formula & system & functional & mean density of states in a window of roughly ±0.2 eV centred on E$_F$ [states/eV per atom] \\
\hline
W2Mo & (001) film, about 14 Å thick, with Ru for the outermost W & DFT (LDA) & 0.761 \\